Computed values

Within HSE06, PbCd3Se4 (lead cadmium selenide) [No. 8] is found to have a ΔEf of -0.6 eV atom⁻¹. Within r2SCAN, Ti3MoSi2 (titanium molybdenum silicide) [No. 164] is found to have a mass density of 5.543 g/cm^3, a mean distance to the closest neighbouring atom of 2.580 angstrom, a lattice constant a of 4.417 angstrom, a lattice parameter c of 5.244 angstrom and an average of the 14 shortest interatomic distances from the Si site of 2.913 angstrom. Within HSE12s, BeCu2Cl4 [I-42m] (at 16 GPa) is found to have a theoretical min. direct gap of 5.004 eV. InB4P5 [No. 160] was studied in HSE06, where its N(E) within ~0.2 eV of EF equals 0.097 states/eV per atom. Within PET-OMAD-S (machine-learned potential), Sr4Mg4Si3Ge [Pm] is found to have a mean atomic volume of 25 Å³/atom. Within PBEsol+SOC, TaPt [P4/nmm] (+1.5% biaxial strain in the (100) plane) is found to have a N(E) within ~0.2 eV of EF of 0.476 states/eV per atom and a mean carrier speed at the Fermi energy of 5.496 10⁵ m/s. Cs6OSe2 [No. 164] (on the lattice of Cs6OPo2) was studied in r2SCAN+D3(BJ) (remark: without LO-TO splitting), where its highest-frequency Γ mode without LO–TO splitting equals 215 cm⁻¹. HRhSe2 [Pmn21] (on the lattice of HRhS2) was studied in HSE12, where its theoretical band-gap energy equals 0.7 eV. Ti2Mo2S5Te3 [No. 156] (+2.25% uniaxial strain along [1-100], other dimensions held) was studied in LDA, where its theoretical band-gap energy equals 0.0 eV. the Ni-Ag compound NiAg3 [No. 221] was studied in HSE12s (remark: without LO-TO splitting), where its highest-frequency Γ mode without LO–TO splitting equals 182 cm⁻¹. VRuIr2O8 [Immm] was studied in HSE12s (remark: doubtful), where its magnetic moment per atom equals 0.1 μB/atom. Within r2SCAN, the Nb-Mo-Ru compound NbMoRu [No. 129] is found to have an out-of-plane (c-axis) ρλ product of 14.09 10⁻¹⁶ Ω m². the Ti-Co-Al compound TiCo2Al2 [No. 139] (at 6 GPa) was studied in PBEsol, where its N(E) within ~0.2 eV of EF equals 0.845 states/eV per atom, its spin polarization near the Fermi level equals -19.83 % and its maximum atom-resolved spin moment equals 1.282 μ_B. AlLaNi2As2 [P-3m1] was studied in HSE06, where its mean atomic volume equals 17 Å³/atom. Ti2CuPd5 [I4/mmm] was studied in HSE06, where its mean atomic volume equals 15 Å³/atom. the V-Mo compound VMo6 [No. 166] was studied in r2SCAN+D3(BJ), where its N(E) within ~0.2 eV of EF equals 0.493 states/eV per atom.